DFT results

Crystal & Symmetry & Case & Method & Remark & Result & measured \\
\hline
SnSi5C6 & P3m1 & Al substituting for Si (site 1 of 5), 1 in 15 & DFT-PBE & - & a-axis lattice constant 3.180 Å; length of lattice vector c 15.77 Å; doped-site bond distance d$_{avg}$, averaged over the 4 nearest neighbours 2.012 Å; atomic volume change ΔΩ/Ω$_0$ 0.797 % & - \\
ordered Mg$_{0.5}$Zn$_{0.5}$Se & R-3m, #166 & $\mathrm{Ga_{Zn}}$, 1 out of 7 & DFT-r2SCAN & - & a-axis lattice constant 3.823 Å; length of lattice vector c 18.75 Å; doped-site bond distance d$_{avg}$, averaged over the 6 nearest neighbours 2.685 Å; atomic volume change ΔΩ/Ω$_0$ 0.720 % & - \\
ordered Sn$_{0.5625}$Si$_{0.4375}$ & Cm, #8 & $\mathrm{Ga_{Sn}}$ (site 4 of 7), 5.56% Ga doping & DFT-r2SCAN & - & a-axis lattice constant 8.555 Å; unit-cell parameter b 8.511 Å; length of lattice vector c 12.14 Å; doped-site bond distance d$_{avg}$, averaged over the 4 nearest neighbours 2.475 Å; atomic volume change ΔΩ/Ω$_0$ -1.468 % & - \\
BaSrF2I2 & P21/m & - & DFT-PBEsol & - & a-axis lattice constant 7.630 Å; unit-cell parameter b 4.559 Å; length of lattice vector c 11.97 Å & - \\
Ti$_3$Hf$_2$C$_2$N$_3$ & R3m, #160 & - & DFT-PBEsol & - & a-axis lattice constant 3.100 Å; length of lattice vector c 37.71 Å & - \\
Na$_2$HCl & R-3m, #166 & $\mathrm{Se_{Cl}}$, in-plane biaxial strain of -0.8%, (0001) orientation (pseudocubic {111}), 1-in-7 substitution & DFT-PBEsol & - & a-axis lattice constant 3.692 Å; length of lattice vector c 18.70 Å; doped-site bond distance d$_{avg}$, averaged over the 6 nearest neighbours 2.845 Å; atomic volume change ΔΩ/Ω$_0$ 1.675 % & - \\
CrFeB4 & P-6m2 & Ni substituting for Fe, 1 in 4 & DFT-PBEsol & - & a-axis lattice constant 2.790 Å; length of lattice vector c 6.897 Å; doped-site bond distance d$_{avg}$, averaged over the 8 nearest neighbours 2.102 Å; atomic volume change ΔΩ/Ω$_0$ 0.808 % & - \\
Ba2FeNbO6 & P4/mmm & Ca substituting for Ba, 1 in 6 & DFT-PBEsol & not the ground state & a-axis lattice constant 3.969 Å; length of lattice vector c 8.147 Å; doped-site bond distance d$_{avg}$, averaged over the 12 nearest neighbours 2.809 Å; atomic volume change ΔΩ/Ω$_0$ -1.487 % & - \\
SnSSe & P3m1 & P substituting for S (site 3 of 3), 1 in 12 & PBE+D3(BJ) & - & a-axis lattice constant 3.772 Å; length of lattice vector c 17.36 Å; doped-site bond distance d$_{avg}$, averaged over the 3 nearest neighbours 2.598 Å; atomic volume change ΔΩ/Ω$_0$ -1.472 % & - \\
Zr$_2$CSn MAX phase & P6$_3$/mmc, #194 & - & DFT-PBEsol & - & a-axis lattice constant 3.344 Å; length of lattice vector c 14.54 Å; ρ$_{calc}$ 7.386 g/cm³; average nearest-neighbour interatomic distance 2.490 Å; minimum interatomic distance 2.296 Å & a = 3.358, c = 14.57 Å (211 MAX phase), density = 7.16 g/cm³ \\
WIrO6 & P4/mmm & - & DFT-PBE & - & a-axis lattice constant 5.387 Å; length of lattice vector c 3.802 Å & - \\
FeSi-type PtGa & - & - & DFT-PBE & - & a-axis lattice constant 4.972 Å; ρ$_{calc}$ 14.31 g/cm³; average nearest-neighbour interatomic distance 2.623 Å; minimum interatomic distance 2.623 Å & a = 4.9 Å (FeSi type (B20)) \\